Calculated properties

compound & space group & system & method & remark & substitution energy E_sub [eV] \\
\hline
La2MnPt4Si3 & P-4m2, no. 115 & Fe incorporated on the Mn sublattice (Fe_{Mn}), 1/4 substitution & PET-OMat-S (machine-learned potential) & not the ground state & 0.14 \\
Ca4Ni & R-3m & Co substituting for Ni, 1 in 7 & DFT-PBEsol & - & 0.94 \\
MgZn7S5Se3 & Cm, no. 8 & As incorporated on the S sublattice (As_{S}) (site 3 of 5), 1/10 substitution & MACE-MPA-0 (machine-learned potential) & - & 1.78 \\
Na3InSb2 & P2_1/c, no. 14 & Ge incorporated on the Sb sublattice (Ge_{Sb}) (site 3 of 4), 1/16 substitution & r²SCAN+rVV10 & - & 1.44 \\
IrBiSe & P213 & Pb substituting for Bi, 1 in 8 & r²SCAN+rVV10 & doubtful & 0.65 \\
In6GaN7 & R-3, no. 148 & Y incorporated on the In sublattice (Y_{In}), 1/12 substitution & optB88-vdW & doubtful: it includes the strain energy of another functional's geometry & -4.57 \\
half-Heusler LuPtSb & F-43m & As substituting for Sb, 1 in 8 & PET-OMat-S (machine-learned potential) & - & 0.31 \\
Y2NiN2 & I4/mmm, no. 139 & Co incorporated on the Ni sublattice (Co_{Ni}), 1/5 substitution & SevenNet-0 (machine-learned potential) & - & 0.25 \\